| Compound | Space group | Functional | Remark | Energy of mixing from AlN and GaN in the P63mc structure [meV/atom] |
|---|---|---|---|---|
| AlGa3N4 | P3m1 | r²SCAN | doubtful: it includes the strain energy of another functional's geometry | 7.032 |